Simulation summary

Task: estimate the hybrid DFT (HSE06) result for the monoclinic La$_2$Co$_2$Ge$_2$N(0 1 0) surface (C2/m) (5.9 Å film).
Answer: DOS within ~0.2 eV of E$_F$ 0.575 states/eV per atom

Task: estimate the SevenNet-l3i5 (machine-learned potential) result for Cd replacing Zn in tetragonal Mg$_2$HgZnTe$_4$ (P$\bar{4}$m2) (1 in 4).
Answer: substitution energy E$_{sub}$ -0.03 eV

Q: What does DFT-LDA give for orthorhombic red copper oxide (Cu$_2$O) (Cmcm) (remark: doubtful: it includes the strain energy of another functional's geometry)?
A: The enthalpy of formation is -0.33 eV/atom.
As measured, Cu2O (Pn-3m) has a formation enthalpy of -170 kJ/mol (298 K).

Q: What does hybrid DFT (HSE06) give for monoclinic NbMoWPt$_2$Si$_6$ (Cm)?
A: The DOS within ~0.4 eV of E$_F$ is 0.339 states/eV per atom and the alloy formation enthalpy from the Cm parent compounds NbMo$_2$Pt$_2$Si$_6$ and NbW$_2$Pt$_2$Si$_6$ is 0.572 meV atom⁻¹.